In-Ga-Zn oxide (amorphous, 2:1:1 metal atomic ratio), defect-free by LAK ΔSCF on r2SCAN geometries (remark: such values missed their lab check; a learned potential made the glass) => change in the mean binding-energy difference O 1s less Ga 2p (relative to crystalline β-Ga2O3, mean over 7 quenched samples) -0.35 eV, change in the mean binding-energy difference O 1s less Ga 2p (relative to crystalline β-Ga2O3, lowest of 7 quenched samples) -0.46 eV, change in the mean binding-energy difference O 1s less Ga 2p (relative to crystalline β-Ga2O3, highest of 7 quenched samples) -0.24 eV, 1-sigma scatter of the change in the average XPS binding energy difference O 1s − Ga 2p (7 quenched samples) 0.07 eV, change in the mean binding-energy difference O 1s less In 3d (relative to crystalline In2O3, mean over 7 quenched samples) 0.02 eV, change in the mean binding-energy difference O 1s less In 3d (relative to crystalline In2O3, lowest of 7 quenched samples) -0.03 eV
amorphous InGaZnO4 of low density (5.53 g/cm³), defect-free by LAK ΔSCF on r2SCAN geometries (remark: such values missed their lab check; a learned potential made the glass) => change in the mean binding-energy difference O 1s less Ga 2p (relative to crystalline β-Ga2O3, mean over 8 quenched samples) -0.24 eV, change in the mean binding-energy difference O 1s less Ga 2p (relative to crystalline β-Ga2O3, lowest of 8 quenched samples) -0.34 eV, change in the mean binding-energy difference O 1s less Ga 2p (relative to crystalline β-Ga2O3, highest of 8 quenched samples) -0.14 eV, 1-sigma scatter of the change in the average XPS binding energy difference O 1s − Ga 2p (8 quenched samples) 0.07 eV, change in the mean binding-energy difference O 1s less In 3d (relative to crystalline In2O3, mean over 8 quenched samples) 0.18 eV, change in the mean binding-energy difference O 1s less In 3d (relative to crystalline In2O3, lowest of 8 quenched samples) 0.02 eV